Simulation summary

At the r²SCAN+rVV10 level, polar orthorhombic Hf0.5Zr0.5O2 whose cation sites are 12.5% Al and 6.25% Ge, with 3.12% of the O sites vacant to compensate (fully relaxed, single Hf13Zr13Al4Ge2O62 SQS) (remark: not checked against measurements; the polar phase is strongly distorted) shows a computed energy gap (counting any defect levels) of 4.14 eV.
According to DFT (LDA), zinc blende Ga0.75Sc0.25N with La on 2.08% of the cation sites (stress-free, one quasi-random Ga35Sc12LaN48 cell) (remark: the same calculation in HSE06 missed its lab check) has a computed energy gap (counting any defect levels) of 2.11 eV.
At the DFT-HSE06 level, polar orthorhombic (Pca21) HfO2 with Si on 6.25% of the cation sites (stress-free, one quasi-random Hf30Si2O64 cell) (remark: not checked against measurements) shows a computed energy gap (counting any defect levels) of 6.12 eV.
According to HSE06 on r²SCAN+rVV10 geometries, charge-compensated W-doped monoclinic Hf0.5Zr0.5O2 (P21/c) with W on 6.25% of the metal sites and metal vacancies on 3.12% of the metal sites (fully relaxed, single Zr15Hf14W2O64 SQS) (remark: not checked against measurements) has a computed energy gap (counting any defect levels) of 3.90 eV.
At the DFT-r2SCAN level, antipolar orthorhombic (Pbca) ZrO2 with Al on 3.12% of the cation sites and Ta on 3.12% of the cation sites (stress-free, one quasi-random Zr30AlTaO64 cell) (remark: not checked against measurements) shows a computed energy gap (counting any defect levels) of 4.02 eV.
According to HSE06 on r²SCAN+rVV10 geometries, monolayer InSe on a polar monolayer of α-In2Se3-type Ga2Te3 (1×1 on 1×1 cells, the polar layer strained to fit, the polar layer's dipole away from InSe, which lies on its sixfold side) (remark: not checked against measurements) has a computed energy gap of 0.59 eV.
At the DFT-HSE06 level, the P21/c monoclinic phase of ZrO2 with Sr dopants on 6.25% of cation sites and Mo co-dopants on 6.25% (fully relaxed, single Zr28Sr2Mo2O64 SQS) (remark: not checked against measurements) shows a computed energy gap (counting any defect levels) of 3.70 eV.
At the DFT-HSE06 level, wurtzite AlN alloyed with B at 4.17% of the cation sites (fully relaxed, single Al46B2N48 SQS) (remark: this method missed its lab check) shows a computed energy gap (counting any defect levels) of 5.66 eV.